Simulation summary

compound, case, method, remark, "core-level F 1s binding energy (from the vacuum level of the adsorbate-free surface, calibrated to one measured line) [eV]"
"hydroxylated monoclinic HfO2(-111), with 2.3 terminal OH, 2.3 bridging OH and 2.3 H2O per nm²", "F atom (bonded to Mo; accepting an H bond from O) of intact adsorbed MoF6, coverage 0.76 per nm²", PBEsol ΔSCF on r2SCAN+rVV10 geometries, "its lab check passed, but had no case like this; a bond of the surface opens; less sure, as electrons probably drifted into a level that the hole pulls down", 690.10